| Formula | Symmetry | System | Method | Remark | Result | measured |
|---|---|---|---|---|---|---|
| Fe3Ge | Pm-3m | - | vdW-DF-cx | - | net magnetic moment μ 1.56 μB/atom | saturation moment per atom = 1.65 μB (cubic) |
| RbAg3Te2 | C2/m | (110) surface, 4.3 Å film | HSE06 | doubtful: it includes the strain energy of another functional's geometry | surface energy γ 0.22 J/m^2 | - |